Simulation summary

Ca4TeSe3 (R3m), temperature: 300 by hybrid DFT (HSE06) → lattice thermal conductivity in its best direction at 300 K by the Boltzmann equation in HSE06 4.00 W/(m K), mean lattice thermal conductivity with one isotope of each element at 300 K by the Boltzmann equation in HSE06 3.37 W/(m K), share of the heat-carrying phonons' scattering that is by four-phonon collisions at 300 K by the Boltzmann equation in HSE06 13.1 %, free path beyond which half of the heat is carried at 300 K by the Boltzmann equation in HSE06 18.5 nm, lattice thermal conductivity along a at 300 K by the Boltzmann equation in HSE06 4.00 W/(m K), lattice thermal conductivity along b at 300 K by the Boltzmann equation in HSE06 4.00 W/(m K)
YCu2Si2 (I4/mmm) by DFT (r2SCAN) → bulk modulus 125 GPa
brownmillerite-type Sr2MnGaO5(010) surface by DFT (r2SCAN) → surface energy 1.2 J/m²
Sr2MnGe2O7 melilite by r²SCAN+U → bulk modulus 80 GPa